Formula; Symmetry; Functional; Volume [Å³/atom]
Ti₄Zn₂Al₃Ga₃; Cm, No. 8; DFT (PBEsol); 15.1